DFT results

monoclinic Sc11VW12O48 in P2/m, no. 10
functional: r2SCAN+U
maximum local moment m_max: 1.55 μ_B
magnetization: 0.00 T
energetic preference for ferromagnetism over the lowest-lying alternative ordering: -1 meV per magnetic atom

rhombohedral Ba2Ni2Ga in R-3m, no. 166
functional: r2SCAN+rVV10
remark: the magnetic order is undecided
maximum local moment m_max: 0.07 μ_B
magnetization: 0.08 T
magnitude of the spin polarisation P at the Fermi energy: 0.00 %